Computed values

Calculations on a Ga atom (bonded to 4 O; 3.96 Å from the defect) at interstitial H (charge -1; as H on metal; nearest metals In at 1.8 Å, In at 2.8 Å, Ga at 3.0 Å, Zn at 3.2 Å and In at 3.3 Å) in amorphous InGaZnO4 of low density (5.24 g/cm³) with HSE06 on r²SCAN geometries (remark: such values missed their lab check; a learned potential made the glass; usually not the lowest form at this charge; includes a lasting rearrangement of the glass; the sign means little, as η is near 1) yield a ⁷¹Ga quadrupole coupling C_Q (eQV_zz/h) of -19.8 MHz.